Simulation summary

PET-OMat-S (machine-learned potential) run on wurtzite ZnS in P63mc finished: lowest q = 0 optical phonon frequency ν_opt (minus sign if imaginary) = 75.12 cm⁻¹